Computed values

formula & space group & system & functional & remark & result \\
\hline
the reaction Ru(C6H6)(chd)* → Ru(cyclo[CCHCHCHCHCH])(chd)* + H* on Ru(10-15) precovered with 5.9 NH per nm² & - & 1.69 nm² cell, chd: 1,3-cyclohexadiene & r²SCAN+rVV10//rev-vdW-DF2 & the same calculation in rev-vdW-DF2 missed its lab check on clean surfaces' barriers; the layer rearranges into a higher form than its reference, and a lower one may exist; the search may have missed a lower arrangement of the layer & activation barrier from the adsorbed reactant 0.66 eV; energy of the transition state relative to the gas-phase reactant -1.77 eV; energy of the transition state less that on the clean surface, both relative to the gas 2.67 eV \\
WCl$_{5}$(g) + 5/2 HCHO(g) → W(s) + 5/2 CO(g) + 5 HCl(g) & - & - & optB88-vdW//rev-vdW-DF2 & this method missed its lab check, putting depositions too far uphill & electronic reaction energy 1.99 eV; reaction free energy with each gas at 1 bar (200 °C) -0.93 eV; reaction free energy with each gas at 1 bar (300 °C) -1.44 eV; reaction free energy with each gas at 1 bar (400 °C) -1.97 eV \\
an S vacancy with added Cl near the interface of amorphous HfO2 on monolayer WS2 & - & 1.5 Å into the monolayer WS2 from interface 1 & HSE06+D3(BJ) & one site in one model; its depth differs with its charge & net spin moment (charge state -3) 0.00 μB; length of the Cl atom's shortest bond, to Hf (charge state -3) 2.467 Å; intrinsic atomic orbital (IAO) charge of the Cl atom (charge state -3) -0.47 e \\
quartz (SiO$_{2}$) & P3$_{2}$21 & C-P pair (CO–PSi), N↑ − N↓ equivalent to 1 μB at q = 0 and 0 μB at q = -1 & r²SCAN + one-dimensional multiphonon theory with HSE06 coupling & depends on where the coupling is taken; such values missed their lab check badly, and real capture can be far faster & direct multiphonon capture cross-section at 300 K (electron capture at charge 0) 5.8e-18 cm² \\
a-InGaZnO (In:Ga:Zn = 1:1:4) & - & Zn atom (bonded to 4 O; 3.87 Å from the defect) at an O vacancy holding one H (charge -1; as H on metal; the missing O was bonded to 1 In and 3 Zn; nearest metals Zn at 1.7 Å, Zn at 1.9 Å, Zn at 2.0 Å, In at 2.4 Å and Zn at 3.6 Å) & LAK on r²SCAN geometries & such values missed their lab check; a learned potential made the glass; it may ionize in a larger cell; metals trap two of the electrons, and in HSE06 such forms are almost never as stable as charge +1; includes a lasting rearrangement of the glass & quadrupole coupling C_Q of ⁶⁷Zn -25.1 MHz \\
GeAsSe & Pnna & interstitial Pd & G0W0@r²SCAN + r²SCAN+rVV10 relaxation energies & a lower state may be missing; less sure for a partly filled d or f shell; not converged with the cell's size; not checked against measurements & transition level above valence band (+2/+1) 0.46 eV; transition level above valence band (+1/0) 0.74 eV \\
a-InGaZnO (In:Ga:Zn = 3:1:1) & - & O atom (neighbours In at 2.02 Å (which has 5 O), In at 2.07 Å (5 O), In at 2.31 Å (5 O); 2.58 Å from the defect) at interstitial H (charge -1; as H on metal; nearest metals Zn at 1.6 Å, In at 2.3 Å, In at 2.6 Å, Zn at 3.7 Å and Ga at 3.7 Å) & HSE06 ΔSCF on r²SCAN geometries & not checked against measurements; a learned potential made the glass; usually not the lowest form at this charge; includes a lasting rearrangement of the glass; without the cell's charged background, about 0.2 eV higher per unit of positive charge & core-level O 1s binding-energy shift (relative to its element's mean in the defect-free film) -0.55 eV \\
a-InZnO (In:Zn = 1:5) & - & Zn atom (bonded to 4 O; 3.26 Å from the defect) at interstitial H (charge +1; as a hydroxyl; nearest metals Zn at 2.4 Å, Zn at 2.6 Å, Zn at 2.6 Å, Zn at 2.8 Å and Zn at 2.9 Å) & LAK on r²SCAN geometries & such values missed their lab check; a learned potential made the glass; includes a lasting rearrangement of the glass & quadrupole coupling C_Q of ⁶⁷Zn 24.5 MHz \\
bare amorphous Al2O3 & - & surface Al atom (bonded to 2 O, and to F and C of the adsorbate; 0.1 Å above the adsorbate-free surface's top heavy atom) beside reacted CF2 (split into CF (on Al and O) and F (on Al)), coverage 0.90 per nm² & HSE06 ΔSCF on r²SCAN+rVV10 geometries & its lab check passed, but had no case like this; one small patch, and a learned potential made the glass; other products may be lower & core-level Al 2p3/2 binding-energy shift (relative to the substrate's own line) -0.48 eV \\
gas-phase abstraction Ta(N(CH$_{3}$)$_{2}$)5 + CH$_{3}$ → Ta(CH$_{3}$NCH$_{2}$)(N(CH$_{3}$)$_{2}$)4 + CH$_{4}$ & - & - & ωB97X-D3(BJ) & - & Hirshfeld charge on the Ta in the first product 0.73 e; C-H distance (new bond in the second product) 1.10 Å; C-H Mayer bond order (new bond in the second product) 1.00; Hirshfeld charge on the C in the second product -0.17 e \\
β-phase Si$_{3}$N$_{4}$ (0001) surface functionalized with NH$_{2}$ at 6.0 groups/nm² and NH at 6.0 groups/nm² & - & etch step (*N)2(*NH)Si(CF3) + HF(g) → (*N)2(*NH)SiF + CHF3(g) (HF replacing CF3), 1.50 nm² supercell & rev-vdW-DF2//r²SCAN+rVV10 & not checked against measurements & adsorption energy before reaction (negative if bound) -0.68 eV; reaction energy (from the separated reactants to the separated products) -1.65 eV; reaction energy (from the separated reactants to the adsorbed products, before desorption) -1.93 eV; desorption energy of the gaseous product 0.28 eV \\
TiAl & P4/mmm & isolated [001] nanowire with a diameter of 1.27 nm, made, hkl referred to the four-atom cell, 32 atoms/period (Al$_{16}$Ti$_{16}$) & RPBE on rescaled r²SCAN geometries & this method missed its lab check on elements' work functions & work function 3.65 eV \\